Simulation summary

With r2SCAN+rVV10, we obtain for the etch step (*O)(*Si)(*SiH)SiH + HCl(g) → (*O)(*SiH)SiHCl + *SiH (HCl breaking the Si-Si back bond; O inserted in one of its back bonds) on Si(100)-2×1 with the dangling bond of every dimer atom saturated by one H (1.18 nm² cell) (remark: this method missed its lab check on barriers) an E_act (adsorbed reactants → TS) of 1.46 eV, an E(TS) − E(separated reactants) of 1.29 eV, an E_a,rev of 2.23 eV and an overall barrier height (largest energy of any state relative to any preceding state) of 1.46 eV.